With r2SCAN on HSE06 geometries, we obtain for the Ga–C complex (Ga_Al–C_O) in corundum (aluminum(III) oxide) (charge +3, spin 1/2, about C1 symmetry, nucleus: O with 4 Al at 1.85 to 2.01 Å, 2.49 Å from the atom with the most spin) (remark: in a test radical the isotropic part was over 25% off the all-electron value) an a_iso(¹⁷O) of -20.5 MHz and an anisotropic ¹⁷O hyperfine coupling constant b (A∥ = a + 2b) of -7.62 MHz.
Calculations on P on Si's site next to P on Si's site in HfSiO4 [I41/amd] (charge +1, spin 1/2, about C1 symmetry, nucleus: O with 1 P at 1.68 Å and 2 Hf at 2.13 to 2.15 Å, 1.68 Å from the atom with the most spin) with HSE06 (remark: this charge is never the stable one) yield an a_iso(¹⁷O) of -150 MHz, an anisotropic ¹⁷O hyperfine coupling constant b (A∥ = a + 2b) of -27.2 MHz, a CQ(¹⁷O) of -4.13 MHz, a η_EFG of 0.58, a Voronoi spin population of the atom of 0.171 electrons and a s contribution to the site's PAW-sphere spin magnetisation of 0.017 electrons.
Calculations on the vacancy–Cl complex (v_O–Cl_O) in monoclinic zirconium(IV) oxide [P2_1/c] (charge +2, spin 1/2, on the O site with 3 Zr at a mean 2.09 Å and the O site with 3 Zr at a mean 2.09 Å, about C1 symmetry, nucleus: O with 4 Zr at 2.08 to 2.33 Å, 5.63 Å from the atom with the most spin) with PBEsol on HSE06 geometries yield an a_iso(¹⁷O) of -8.14 MHz, an anisotropic ¹⁷O hyperfine coupling constant b (A∥ = a + 2b) of -1.23 MHz, a CQ(¹⁷O) of 0.84 MHz and a Voronoi spin population of the atom of 0.009 electrons.
With DD-PBE0 on HSE06 geometries, we obtain for Al on Ga's site next to Li on Ga's site in beta-Ga2O3 [C2/m] (charge +1, spin 3/2, on the Ga site with 4 O at a mean 1.84 Å and the Ga site with 6 O at a mean 2.00 Å, about C1 symmetry, nucleus: O with 2 Ga at 1.90 to 2.01 Å and 1 Li at 1.92 Å, 2.97 Å from the atom with the most spin) (remark: the ground state is unsure) an a_iso(¹⁷O) of -20.8 MHz, an anisotropic ¹⁷O hyperfine coupling constant b (A∥ = a + 2b) of -42.2 MHz, a CQ(¹⁷O) of -12.5 MHz and a Voronoi spin population of the atom of 0.829 electrons.
With r2SCAN on HSE06 geometries, we obtain for the Ta–Ca complex (Ta_Hf–Ca_Hf) in baddeleyite-type hafnium(IV) oxide (charge 0, spin 1/2, about C1 symmetry, nucleus: O with 2 Hf at 2.04 to 2.11 Å, 1 O at 2.12 Å and 1 Ca at 2.35 Å, with the most spin) (remark: this charge is never the stable one; in a test radical the isotropic part was over 25% off the all-electron value) an a_iso(¹⁷O) of -78.6 MHz and an anisotropic ¹⁷O hyperfine coupling constant b (A∥ = a + 2b) of -90.5 MHz.
Calculations on Al on Ti's site next to interstitial H in rutile TiO2 [P42/mnm] (charge -1, spin 1/2, about C1 symmetry, nucleus: O with 3 Ti at 1.87 to 2.03 Å, 2.03 Å from the atom with the most spin, the lower in isotropic coupling's size of 2 such) with DD-PBE0 on HSE06 geometries yield an a_iso(¹⁷O) of 5.09 MHz, an anisotropic ¹⁷O hyperfine coupling constant b (A∥ = a + 2b) of -2.45 MHz and a Voronoi spin population of the atom of 0.013 electrons.
Calculations on the Ga–Ga complex (Ga_Mg–Ga_Mg) in periclase (magnesium monoxide) (charge +1, spin 1/2, about C2v symmetry, nucleus: O with 1 Ga at 2.04 Å and 5 Mg at 2.11 to 2.19 Å, 4.74 Å from the atom with the most spin, mean of 2 alike) with HSE06 (remark: this charge is never the stable one) yield an a_iso(¹⁷O) of -10.5 MHz, an anisotropic ¹⁷O hyperfine coupling constant b (A∥ = a + 2b) of -0.50 MHz, a CQ(¹⁷O) of -2.47 MHz, a η_EFG of 0.07, a Voronoi spin population of the atom of 0.004 electrons and a s contribution to the site's PAW-sphere spin magnetisation of 0.001 electrons.
Calculations on substitutional Sb on the Hf site (Sb_Hf) in hafnium zirconate (HfZrO4) [Pc] (polar orthorhombic phase, Hf and Zr in alternate (001) planes, charge 0, spin 1/2, about C1 symmetry, nucleus: O with 2 Zr at 2.11 to 2.23 Å, 1 Hf at 2.19 Å and 1 Sb at 2.33 Å, 2.33 Å from the atom with the most spin) with HSE06 (remark: this charge is never the stable one) yield an a_iso(¹⁷O) of -52.5 MHz, an anisotropic ¹⁷O hyperfine coupling constant b (A∥ = a + 2b) of -14.6 MHz, a CQ(¹⁷O) of -2.18 MHz, a η_EFG of 0.13, a Voronoi spin population of the atom of 0.099 electrons and a s contribution to the site's PAW-sphere spin magnetisation of 0.006 electrons.